First-principles data

compound, symmetry, case, method, remark, result
reaction Ru(C2H5)Cp(CO)2* → Ru(C2H5)Cp(CO)* + CO* on Ru(10-11), -, -, rev-vdW-DF2, the saddle is mainly another motion than the bond's breaking, ΔZPE‡ (forward) 0.05 eV
third transition state in the aqueous cleavage of the Si-O bond of SiF3-OH by H3PO4 with H3O⁺, -, "3 further explicit waters, etchant at 1 mol/L, its parts already together, associative path; at this point: Si-O breaks and H transfer", ωB97M-V/SMD//B3LYP-D4, -, bond order (Wiberg) of the Si–O linkage to the departing fragment 0.18; IAO-derived charge of the silicon center 2.10 e; partial charge on the leaving oxygen from intrinsic atomic orbital analysis -0.70 e
P diffusion along the coincidence interface of Cu(111) with N-terminated WC-type TaN(0001), -, "matched at 4:3 surface cells, rotated by 30°, TaN strained by -0.6% and -0.6%", DFT (r2SCAN), this method missed its lab check; an idealized interface, "activation energy Q for diffusion parallel to [-101], incl. any defect formation 1.54 eV; activation energy Q for diffusion parallel to [1-21], incl. any defect formation 1.54 eV; change in diffusion activation energy from bulk to boundary (direction of lowest activation energy) 0.04 eV; Ea,gb(min) − Ea,bulk + ΔE_seg -0.41 eV"
bilayer of GaSe-type Ga2SSe (S-Ga-Ga-Se from the bottom) on H-MoTe2 in AbA CbbC stacking, -, "sites labeled bottom to top, uppercase for anions and lowercase for cations, strained to the same lattice parameter", r²SCAN+rVV10, not checked against measurements, "VB edge position at K relative to E_vac on the upper side -4.905 eV; layer-resolved VBM weight (layer 1, numbered bottom to top) 100 %; layer-resolved VBM weight (layer 2, numbered bottom to top) 0.00 %; K-valley conduction band edge Ec relative to the vacuum level on the upper side -3.874 eV; fraction of the CBM state localized on layer 1 from the bottom 100 %; fraction of the CBM state localized on layer 2 from the bottom 0.00 %"
surface reaction SiH2I2_ad → SiHI2_ad + H_ad on Si-terminated CoSi2(111) in the presence of 9.0 coadsorbed Cl per nm², -, A = 1.12 nm², optB88-vdW//rev-vdW-DF2, "the same calculation in rev-vdW-DF2 missed its lab check on clean surfaces' barriers; the surface itself rearranges; the layer rearranges into a higher form than its reference, and a lower one may exist; may include a further rebuilding of the surface", "reaction barrier measured from the adsorbed reactant 2.00 eV; reverse reaction barrier with respect to separately adsorbed products 0.55 eV; transition-state level on the energy profile, with the gas-phase reactant as zero 1.47 eV"
rupture of the Si–N linkage upon OH⁻ attack on Si(NH2)3–NH2 (a molecular model of silicon nitride) in aqueous media, -, "with 4 extra explicit water molecules and 1 M etchant, via an associative route", r²SCAN-D4/SMD//B3LYP-D4, this method missed its lab check; the change with temperature is unreliable; ωB97M-V's Si-N barriers are far below those from measured etch rates, "log₁₀(k_TST/s⁻¹) per bond (80 °C, [etchant] = 1 M) 2.9"
amorphous Ga2O3 (a-Ga2O3), -, "Ga atom (neighbours O at 1.87, 1.93, 1.93, 1.95 and 1.97 Å; nearest metal Ga at 2.86 Å), defect-free, melt-quenched sample 8", LAK ΔSCF on r²SCAN geometries, not checked against measurements; a learned potential made the glass, "EB(Ga 2p) − ⟨EB(Ga 2p, defect-free film)⟩ -0.10 eV"
reaction 31 Ni(CH2CHCH2)2(g) + 6 Si2Cl6(g) + 18 H2(g) → Ni31Si12(s) + 31 CH3CHCH2(g) + 31 CH2CCH2(g) + 36 HCl(g), -, -, rev-vdW-DF2, "this method missed its lab check, putting depositions too far uphill", reaction energy (electronic) 12.30 eV; Gibbs free energy of reaction at 200 °C and 1 bar partial pressure of each gas -25.01 eV; Gibbs free energy of reaction at 300 °C and 1 bar partial pressure of each gas -32.36 eV; Gibbs free energy of reaction at 400 °C and 1 bar partial pressure of each gas -39.60 eV
wurtzite ZnO, -, "complex formed by substitutional Cu on the Zn site and substitutional Ga on the Zn site, lowest-energy structure taken separately for each charge", DFT (r2SCAN), not checked against measurements, "ΔV_rel (q = +1, EF = EV) 1.2 Å^3; relaxation volume in charge state +1 with the Fermi level at the conduction band minimum 2.9 Å^3; rate of change of the formation energy with equibiaxial tensile strain in (001), charge +1, Fermi level at the top of the valence band -52 meV/%; lowest slope of formation energy vs. tensile strain among defect orientations, uniaxial stress along [100], charge +1, Fermi level at the valence band maximum -30 meV/%; maximum strain derivative of the defect formation energy over orientations, uniaxial tension along [100], charge state +1, Fermi level at the VBM -5 meV/%"
bixbyite In2O3, -, "complex formed by H at an interstitial site and an O self-interstitial, spin magnetic moments of 1 and 0 μB in charge states 0 and -1, respectively", HISS, one charge is never the lowest (negative U), ΔQ in the one-dimensional configuration coordinate diagram (0/-1) 4.41 amu^½ Å; maximum ionic displacement between the 0 and -1 charge states 0.24 Å
"BCl3/a-HfO2, clean amorphous surface", -, associative (non-dissociative) adsorption at 0.84 nm⁻², rev-vdW-DF2//r²SCAN+rVV10, "not checked against measurements; one small patch, and a learned potential made the glass; at best metastable, as a reacted form is lower in r2SCAN+rVV10", "electronic adsorption energy ΔE_ads, exothermic negative -1.97 eV"
"reaction intermediate of RhCl(PF3)2 + Al(C2H5)3 → Rh(C2H5)(PF3)2 + Al(C2H5)2Cl (ligand exchange, gas phase)", -, "total spin 0, having both the existing and the new bonds", ωB97X-D3(BJ), -, "entropy with respect to the infinitely separated reactants (298 K, 1 bar) -209.5 J/(mol K); length of the extra rhodium-aluminum bond connecting the two reaction partners 2.65 Å; Rh-Al Mayer bond order (extra bond between the reactants) 0.25; overall charge on the first reactant's atoms by Hirshfeld (stockholder) partitioning 0.06 e"
Ru2Si, Pnma, "isolated [010] nanowire with a diameter of 0.79 nm, made, 15 atoms per unit cell, composition Ru10Si5, T = 300 K, transport along the wire axis", DFT (r2SCAN), "not checked against measurements; magnetic here, unlike the bulk, perhaps spuriously; functionals differ widely on its moments", conductance in the ballistic limit (Fermi energy shifted by -0.2 eV) 4.27 G₀; conductance in the ballistic limit (Fermi energy shifted by -0.1 eV) 3.18 G₀; conductance in the ballistic limit (Fermi energy shifted by +0.1 eV) 3.23 G₀; conductance in the ballistic limit (Fermi energy shifted by +0.2 eV) 4.39 G₀
α-Al2O3, R-3c, "Ni at an interstitial site, charge -1, spin 1/2, about C1 symmetry, nucleus: Al with 5 O at 1.79 to 2.15 Å and 1 Ni at 2.18 Å, 2.18 Å from the atom with the most spin", hybrid DFT (HSE06), this charge is never the stable one; the isotropic part lacks core polarization, principal ²⁷Al hyperfine coupling of smallest magnitude 114 MHz; intermediate-magnitude principal value of the ²⁷Al hyperfine tensor 114 MHz; principal ²⁷Al hyperfine coupling of largest magnitude 122 MHz
vapor-phase oxidative addition (OA) step CoH(PF3)3 + SiH2Cl2 → CoH2(SiHCl2)(PF3)3, -, -, collision theory for hard spheres 5 Å across, "not checked against measurements; no saddle was found, and the real rate may be far lower; may be far slower at low pressure", "upper limit to log₁₀ k at 100 °C (high-pressure limit, k in cm³ molecule⁻¹ s⁻¹) -9.6; upper limit to log₁₀ k at 200 °C (high-pressure limit, k in cm³ molecule⁻¹ s⁻¹) -9.5; upper limit to log₁₀ k at 300 °C (high-pressure limit, k in cm³ molecule⁻¹ s⁻¹) -9.5; upper limit to log₁₀ k at 400 °C (high-pressure limit, k in cm³ molecule⁻¹ s⁻¹) -9.5"
"Sr+Ge co-substituted rocksalt GaN (cation-site fractions: 4.17% Sr, 4.17% Ge)", -, "fully relaxed Ga44Sr2Ge2N48 supercell, one special quasi-random structure", DFT (r2SCAN), the same calculation in HSE06 missed its lab check, computed band gap (counting any defect levels) 0.7 eV
near-surface diffusion of O away from the bulk in Al/Ru-terminated RuAl(110), -, "subsurface (up to 2.15 Å deep) → surface, most stable site of each, for the weakest-bound O at 5.3 atoms/nm² (4/cell), others still adsorbed", r²SCAN+rVV10 + harmonic transition-state theory on rescaled rev-vdW-DF2 geometries and vibrations, not checked against measurements; the slab may have a lower magnetic state, log₁₀[k(200 °C)/s⁻¹] 11.3; log₁₀[k(300 °C)/s⁻¹] 11.5; log₁₀[k(400 °C)/s⁻¹] 11.7
one Si atom replacing C in the vicinity of the SiO2/4H-SiC(11-20) interface, -, "4H-SiC side of interface 1, depth 2.0 Å, site with 4 Si neighbors", hybrid DFT (HSE06), one site in one model; includes a wider rearrangement of the stack; this method missed its lab check, "effective correlation energy U (negative for negative-U behavior), charge state +1 0.00 eV; effective correlation energy U (negative for negative-U behavior), charge state 0 2.52 eV; effective correlation energy U (negative for negative-U behavior), charge state -1 0.20 eV"
RuSi, Pm-3m, Al migration by the interstitial mechanism, RPBE on r²SCAN geometries, not checked against measurements, "activation energy for migration in three dimensions 1.86 eV; dissolution energy of Al at the rate-limiting saddle point (reference: bulk aluminum) 7.12 eV; ΔE (true interstitial − most stable form, on a host atom's site) 1.85 eV; diffusion barrier between interstitial sites, excluding paths that rest on a host atom's site 0.74 eV"
gas-phase oxidative addition Ru(CH3)Cp(CO) + CH3CH2I → Ru(C2H5)(CH3)CpI(CO), -, -, ωB97X-D3(BJ), -, "Hirshfeld partial charge on the Ru atom of the first reactant 0.32 e; reacting C-I bond distance in reactant 2 2.13 Å; C-I Mayer BO (reacting bond, reactant 2) 1.03; second reactant's Hirshfeld charge on the reaction-site carbon atom -0.08 e"
clean Ge(100)-p(2×2) with buckled dimers, -, "band of the antisymmetric N-C stretch of CH3 bonded to N (mixed with the rock of CH3 bonded to N; the higher in wavenumber of 2 such; 4 modes per cell) at the reacting site after the step Hf(NMe2)4 → Hf(NMe2)3* + NMe2*, simulation cell of 1.3 nm²", rev-vdW-DF2, the product may have lower forms, mean bond distance of the stretching bonds 1.458 Å
"the aqueous conversion of [Ru(C6H18N4)(H2O)2]³⁺ (octahedral, doublet, ligand bound by 4 amine N) to [Ru(C6H19N4)(OH)(H2O)2]³⁺ (octahedral, doublet, ligand bound by 3 amine N, protonated at amine N)", -, "balanced by liquid water; ligand, in any protonation state: triethylenetetramine", r²SCAN-D4/SMD//B3LYP-D4 with no outer waters, not checked against measurements, standard Gibbs free energy change at 25 °C 7.6 kJ mol⁻¹
amorphous GeS2, -, "reaction S-S + CH3OH → S-OCH3 + H-S of one molecule with one S-S bond, at one 2.06 Å bond picked for a low transition state, with the attacked S bonded to 1 S and 1 Ge, and the leaving S to 1 S and 1 Ge at an angle of 100° to the bond", rev-vdW-DF2 on r²SCAN+rVV10 geometries, "barely checked against measurements; a learned potential made the glass; other bonds change too; probably about 0.2 eV too low, to judge by coupled cluster on molecules; the highest of 2 saddles; a higher saddle may lie on the way", saddle-point energy (isolated molecule + pristine glass taken as zero) 2.20 eV; E_act with respect to the molecule's most favorable state next to the bond 2.81 eV
antipolar o-Hf0.5Zr0.5O2 (Pbca) with 6.25% Li cation substitution compensated by 4.69% vacancies on the O sublattice, -, "fully relaxed Hf15Zr15Li2O61 supercell, one special quasi-random structure", r²SCAN+rVV10, -, O effective coordination number 3.4; average first-shell bond length of O 2.127 Å
non-crystalline Ga-Zn oxide of metal composition Ga:Zn = 1:2, -, "Ga atom (bonded to 4 O; 3.40 Å from the defect) at interstitial H (charge -1; as a hydroxyl; nearest metals Zn at 2.4 Å, Zn at 2.4 Å, Zn at 2.7 Å, Zn at 2.9 Å and Ga at 3.3 Å)", HSE06 on r²SCAN geometries, "such values missed their lab check; a learned potential made the glass; metals trap two of the electrons, and in HSE06 such forms are almost never as stable as charge +1; includes a lasting rearrangement of the glass", ⁷¹Ga C_Q -9.2 MHz
"initially bare InP(110), after adsorbing 2.7 Br per nm²", -, "reaction HBr(g) → Br(surface) + 1/2 H2(g), 1.47 nm² cell", rev-vdW-DF2//r²SCAN+rVV10, "r2SCAN+rVV10 missed its lab check on metals; a rebuilt layer, which a real surface needn't reach", mean energy of reaction for building up this coverage from zero -1.21 eV
LiNbO3, R3c, "(10-10) surface, LiNbO3-type structure, 13.3 Å slab, relaxed in the 1×1 cell, cut between atomic planes 1.13 Å apart, with O outermost on both sides, on one of the slab's two faces, for the O atom 0.90 Å below the outermost atom", DFT (r2SCAN), a lower magnetic state may have been missed; a lower structure may be missing; may depend on the slab's thickness, outward displacement from the ideal bulk position 0.01 Å; in-plane displacement from the bulk position 0.24 Å; q_Bader -1.06 e; shortest O-Nb interatomic distance 1.751 Å
Si-H bond of SiF3-H broken by aqueous OH⁻ in the presence of N(CH3)4⁺, -, "3 more waters included explicitly, 1 mol dm⁻³ etchant with its components already associated, proceeds associatively", ωB97M-V/SMD//B3LYP-D4, this method missed its lab check, "free energy of intermediate 1 (adduct) at 25 °C with respect to the separated reactants -83.8 kJ mol⁻¹; free energy of intermediate 2 (an adduct) with respect to the isolated reactants at 25 °C -51.1 kJ mol⁻¹; Gibbs energy of the third transition state relative to the separated reactants (Si-H breaks and 3 H transfers, 25 °C) 17.2 kJ/mol; product-complex free energy at 25 °C, referenced to the free reactants -165.3 kJ mol⁻¹"
the reaction H2O* → OH* + H* on Rh(211) precovered with 2.8 CH2CHCH2 per nm², -, 1.07 nm² cell, RPBE//rev-vdW-DF2, not checked against measurements, reaction energy with each species adsorbed separately -0.01 eV
WSi2, I4/mmm, "Pd migration by the vacancy mechanism, on Si's site, paired with a vacancy of Si", RPBE on r²SCAN geometries, not checked against measurements; may not be converged with the cell's size, binding energy of the solute–vacancy pair (positive values mean binding) -0.26 eV
cubic BAs, F-43m, "migration of the Br interstitial, path: the lowest for long-range travel, charge -1", hybrid DFT (HSE06), a rival form or path lies close; not checked against measurements, "activation volume for migration (positive when the barrier increases with pressure) -0.4 Å^3; lowest slope of migration energy vs. tensile biaxial strain in the (001) plane among hop orientations -53 meV/%; rate of change of the diffusion barrier with equibiaxial tensile strain in the (001) plane, highest value over orientations 122 meV/%; lower limit over orientations of the slope of hopping barrier versus tensile strain, uniaxial loading along [110] -45 meV/%; maximum strain derivative of the migration barrier over orientations, uniaxial stress along [110] (tensile strain positive) 164 meV/%"
one Sr atom on free-standing graphene with a six-atom hole (one ring) whose 6 rim atoms each carry one F, -, -, HSE06+rVV10 on r²SCAN+rVV10 geometries, the same calculation in r2SCAN+rVV10 missed its lab check; a lower state that displaces an atom of the sheet isn't counted, "binding strength at the deepest site, measured from the isolated atom (positive if bound) 1.15 eV; most favorable site energy, adatom on the perfect sheet as reference -0.14 eV"